We ran r2SCAN+U on SrVF6 in P-1 and found that its C45 is 6.6 GPa, its C46 is 9.1 GPa and its C56 is 7.9 GPa.
When Y2PtB10 in Pbam is calculated with r2SCAN, the mean interband ε″ (800–2500 nm) is 18.
When PrVGe3 in P63/mmc is calculated with r2SCAN (remark: metallic, and in good metals electrons carry most of the heat), the bulk/shear modulus ratio is 1.42, the longitudinal elastic wave velocity (v_l) is 5.07 km s⁻¹, the transverse elastic wave velocity v_t is 3.06 km s⁻¹, the average acoustic velocity is 3.38 km s⁻¹, the T_D is 374 K and the minimal lattice thermal conductivity (k_min) is 0.86 W/m-K.
We ran r2SCAN+rVV10 on K2Sc2SnS6 in C2/m and found that its magnitude of e²qQ/h at the Sc site is 2.23 MHz, its highest NQR transition frequency for Sc is 0.478 MHz, its electric field gradient V_zz at Sn is -2.58 ×10²¹ V/m² and its tin electric field gradient (EFG) asymmetry parameter is 0.32.
When CaMgTaN3 in P21/m is calculated with r2SCAN, the magnitude of e²qQ/h at the Mg site is 8.10 MHz, the highest NQR transition frequency for Mg is 2.43 MHz, the electric field gradient V_zz at Ta is 9.04 ×10²¹ V/m², the tantalum electric field gradient (EFG) asymmetry parameter is 0.65, the magnitude of e²qQ/h at the Ta site is 693 MHz and the highest NQR transition frequency for Ta is 142 MHz.
When ZrTiNb4 in P2/m is calculated with r2SCAN, the interband imaginary permittivity ε″ at 3 eV is 16 and the interband imaginary permittivity ε″ at 5 eV is 15.
When NaScP2O7 (sodium scandium pyrophosphate) in P21/c is calculated with r2SCAN, the C46 is -10.9 GPa.
When ErNiSi2 in Cmcm is calculated with r2SCAN, the erbium 5d occupation number per atom is 2.3, the centre of gravity of the occupied Er 5d states with respect to the Fermi energy is -3.12 eV, the nickel 3d occupation number per atom is 8.9, the centre of gravity of the occupied Ni 3d states with respect to the Fermi energy is -2.75 eV, the silicon 3p occupation number per atom is 2.9 and the centre of gravity of the occupied Si 3p states with respect to the Fermi energy is -3.96 eV.
When VCrRu in Amm2 is calculated with r2SCAN, the intraband plasma frequency is 3.85 eV, the v_F,rms is 3.36 ×10⁵ m/s, the ρ_0λ product is 13.1 ×10⁻¹⁶ Ω m², the lowest free-carrier plasma energy is 2.87 eV, the maximum plasma energy ħω_p is 4.37 eV and the ρλ along the most favorable axis is 9.84 ×10⁻¹⁶ Ω m².
We ran r2SCAN+rVV10 on C16H14N4O4 in P-1 and found that its effective mass of electrons at an angle of 25° to [01−1] is 10 mₑ and its electron mass 17° off the c-axis is 30 mₑ.
When TiCr2Ni9 in P4/mmm is calculated with r2SCAN, the D(E_F) is 0.78 per eV per atom.
We ran r2SCAN on Ca2ZnIn3 in Cm and found that its L* is 82, its CIELAB a* is 0.00, its CIELAB b* (+ yellow, − blue) is 0.00 and its CIELAB chroma C* is 1.
When CsAg2LaCl6 in C2/c is calculated with r2SCAN+rVV10, the theoretical direct band gap is 3.25 eV.
We ran r2SCAN+SOC on Ca2PN3 in Cmce and found that its E_g (r2SCAN+SOC) is 3.09 eV.
When Tl3Nd2AcTe6 in C2/m is calculated with r2SCAN+rVV10, the m_e* at 3° from a is 0.37 mₑ, the conduction-band effective mass along b is 0.53 mₑ and the electron m* at 3° relative to the a–b plane normal is 1.9 mₑ.
We ran r2SCAN on CoSe2 in C2/m and found that its heat of formation is -0.32 eV atom⁻¹. As measured, CoSe2 (phase not stated) has a formation enthalpy of -105.5 kJ/mol (298 K).
We ran r2SCAN on BaPt3 in R-3m and found that its interband imaginary permittivity ε″ at 0.5 eV is 25, its interband imaginary permittivity ε″ at 0.75 eV is 26, its interband imaginary permittivity ε″ at 1 eV is 18, its interband imaginary permittivity ε″ at 1.25 eV is 11, its interband imaginary permittivity ε″ at 1.5 eV is 7.9 and its interband imaginary permittivity ε″ at 2 eV is 8.5.
We ran r2SCAN on Tm2Rh3Ge5 in C2/c and found that its C44 is 64.9 GPa, its C55 is 35.2 GPa, its C66 is 63.4 GPa, its C15 is 24.7 GPa, its C25 is -0.1 GPa and its C35 is -7.1 GPa.
When SrLa2Ge6 in P6/mmm is calculated with r2SCAN, the D(E_F) is 0.52 per eV per atom.
When K4AuBr2Cl in P2/m is calculated with r2SCAN+rVV10, the effective hole mass parallel to b is 0.93 mₑ and the effective hole mass along a direction 4° from the a axis is 8.6 mₑ.
We ran r2SCAN on Sn2(PO4)Cl (stannous chlorophosphate) in Ama2 and found that its C44 is 20.3 GPa, its C55 is 22.7 GPa and its C66 is 15.1 GPa.
When Ag3IF2 in C2/m is calculated with HSE06, the theoretical bandgap is 2.04 eV.
We ran r2SCAN on Ag7Sn in Fm-3m (remark: metallic, and in good metals electrons carry most of the heat) and found that its bulk/shear modulus ratio is 3.50, its longitudinal elastic wave velocity (v_l) is 3.63 km s⁻¹, its transverse elastic wave velocity v_t is 1.65 km s⁻¹, its average acoustic velocity is 1.86 km s⁻¹, its T_D is 212 K and its minimal lattice thermal conductivity (k_min) is 0.56 W/m-K.
We ran r2SCAN on Ca3Ag4In4 in Immm and found that its ρλ product along the least favorable axis is 22.2 ×10⁻¹⁶ Ω m².
We ran r2SCAN on Ba3Au3In8 in Immm and found that its average net Bader charge per Ba atom is 1.24 e, its average net Bader charge per Au atom is -1.00 e and its average net Bader charge per In atom is -0.09 e.
We ran r2SCAN on Sr4CaB3N6 in Im-3m and found that its real part of the dielectric constant at a wavelength of 633 nm is 2.5 and its dielectric loss factor ε″ at 633 nm wavelength is 0.32.
We ran r2SCAN on ZrPdP in Pnma and found that its optical absorption per unit volume of a small spherical particle in water between 400 and 700 nm is 12 μm²/μm³ and its optical absorption per unit volume of a small spherical particle in water between 700 and 1350 nm is 5.1 μm²/μm³.
When FeCoIr3 in R3m is calculated with r2SCAN, the NN Co–Ir separation is 2.58 Å and the NN Fe–Ir separation is 2.61 Å.
We ran r2SCAN+SOC on NaBeN in Cmce and found that its SOC-induced valence-band spin splitting is 0.00 meV, its spin-splitting parameter α of the valence band is 0.00 eV Å, its conduction-band spin splitting is 0.00 meV and its linear spin-splitting coefficient of the conduction band is 0.00 eV Å.
When La6CoRu in R-3 is calculated with r2SCAN, the NN La–Co separation is 2.78 Å and the NN La–Ru separation is 2.83 Å.
We ran r2SCAN on MnFe14Si in Cmmm and found that its nearest-neighbour Fe–Fe distance is 2.45 Å, its NN Fe–Si separation is 2.48 Å and its NN Mn–Fe separation is 2.48 Å.
We ran r2SCAN+rVV10 on Sn2GeSe3 in Immm and found that its optical absorption per unit volume of a small spherical particle in water between 400 and 700 nm is 7.8 μm²/μm³ and its optical absorption per unit volume of a small spherical particle in water between 700 and 1350 nm is 2.0 μm²/μm³.